formula  case  functional  remark  energy of the initial state relative to the neutral site alone and NH3 in the gas [eV]  energy of the transition state relative to the neutral site alone and NH3 in the gas [eV]  energy of the final state relative to the neutral site alone and NH3 in the gas [eV]
near-interface oxygen vacancy in a-SiO2/a-InGaZnO4, structural model 2  5.4 Å into the amorphous SiO2 from interface 1, total charge 0, reaction: Si-Si + NH3 → Si-NH2 + H-Si  HSE06  one path at one site in one model; not checked against measurements  -0.24  2.32  0.39